DFT-PBEsol predicts that Al5InGa2Sb2As6 [Pm] (+1% uniaxial strain along [010]) has a hole mass (harmonic mean over directions) of 0.297 m_e, an energy relative to the unstrained cell of 0.673 meV/atom and a uniaxial stress, positive in tension of 0.906 GPa.